rhombohedral Ba7Ti2Ta4O21 (R-3m) | DFT (r2SCAN) | enthalpy of formation -3.34 eV/atom
triclinic C10H16Cl4CuN2 (P1) | hybrid DFT (HSE06) | largest magnitude of the magnetisation integrated over one Cu-centred atomic sphere 0.66 μ_B
monoclinic NaBiO2 (P2/c) | DFT (r2SCAN) | EFG Vzz (Na) -1.04 ×10²¹ V/m² | (Vxx − Vyy)/Vzz at the Na site 0.17 | absolute value of the nuclear quadrupole coupling constant of sodium 2.62 MHz | Na NQR frequency ν_NQR (highest line) 1.32 MHz | EFG Vzz (Bi) -59.5 ×10²¹ V/m² | (Vxx − Vyy)/Vzz at the Bi site 0.73
orthorhombic BaCeAgSe3 (Cmcm) | r2SCAN+rVV10 | density of states effective mass for electrons 0.77 m₀ | conduction-band effective DOS at room temperature 1.7e+19 per cm³ | CB1–CB2 separation within the CBM spin channel 0.05 eV | spin splitting between the conduction band edges 0.12 eV | density-of-states mass md* for holes 24 m₀ | effective density of states at the valence band edge at room temperature 2.9e+21 per cm³
tetragonal Cu12GaAl3 (P4/mmm) | DFT (r2SCAN) | λ_dip (reflectance) 520 nm | R at the reflectance dip 46 %
monoclinic Cs2CuAsO4 (P21/m) | r2SCAN + SOC | magnitude of the valence-band spin splitting 0.00 meV | coefficient α of the SOC-induced valence-band spin splitting 0.00 eV Å | conduction-band spin splitting 0.00 meV | conduction-band spin-splitting coefficient α 0.00 eV Å
orthorhombic cesium bromodiiodide (Pnma) | r2SCAN+rVV10 | formation energy relative to the convex hull 0.0 meV per atom | cohesive energy per atom 2.35 eV/atom | theoretical density 4.55 g/cm^3 | formation energy with SOC -1.055 eV/atom
tetragonal VPd6Sb (P4/mmm), Sb-121 Mossbauer data | DFT (r2SCAN) | isomer shift (IS) at the Sb site relative to InSb 0.54 mm/s | quadrupolar coupling constant at the Sb nucleus -0.56 mm/s | EFG Vzz (Sb) 1.27 ×10²¹ V/m² | (Vxx − Vyy)/Vzz at the Sb site 0.00
monoclinic BaMn2Fe4O11 (Cc) | r2SCAN+U | saturation magnetic polarisation Js 0.36 T
monoclinic Sr3Be2O5 (P21/c) | DFT (r2SCAN) | hole effective mass along [10−1] 1.9 m₀ | effective mass of holes in the b direction 3.0 m₀ | hole effective mass at 24 degrees from the direction perpendicular to the bc plane 7.0 m₀
tetragonal FeCrN2 (I-42d) | DFT (r2SCAN) | Fermi-level DOS projected onto Fe 3d orbitals (per eV per Fe atom) 0.57 | Fermi-level DOS projected onto Cr 3d orbitals (per eV per Cr atom) 0.38 | Fermi-level DOS projected onto N 2p orbitals (per eV per N atom) 0.058
Cu2ZnAlSe4 (I-42m) | DFT (r2SCAN) | enthalpy of formation -0.63 eV/atom